Task: estimate the GGA-PBE result for Ca2ZrTiO6 in Fm-3m.
Answer: calculated band gap 2.45 eV